Simulation summary

amorphous SiO<sub>2</sub> surface bearing 4.1 OH groups per nm², reaction [CH3O3S]* + HfCl4 → Cl* + [CH3O3S]HfCl3 at a full inhibitor layer of methanesulfonic acid (bound by MeSO3H + OH* → CH3SO3* + H2O; 3.4 per nm²), 1.45 nm² periodic slab, gas held at 10 Pa
functional: transition-state theory on HSE06-D3(BJ)//r2SCAN+rVV10
remark: not checked against measurements; one patch of a glass that a learned potential made; the slab has a lower form; with estimated vibrations
log10 of the net rate per site in s⁻¹ at 150 °C, ignoring competing reactions: -3.0
log10 of the net rate per site in s⁻¹ at 250 °C, ignoring competing reactions: -1.5
log10 of the net rate per site in s⁻¹ at 350 °C, ignoring competing reactions: -1.5